DFT results

r2SCAN meta-GGA gives V2WPd (Cmmm) (remark: With all its spins parallel, the crystal lies 7.4 meV per spin above this order in r2SCAN, which is far less than in the model. So its spins don't follow the model, and none of these values can be relied on) a paramagnetic Curie temperature θ_p of -861 K.